DFT results

α-NbO2 in I4_1/a, #88, Ag at an interstitial site
functional: DFT (r2SCAN)
nearest-neighbor Ag-O distance (charge state +1): 2.15 Å

ceria (CeO2) in Fm-3m, #225, Ag atom occupying a Ce lattice site
functional: hybrid DFT (HSE06)
nearest-neighbor Ag-O distance (charge state -3): 2.56 Å
off-centre displacement of the Ag atom at charge -3: 0.00 Å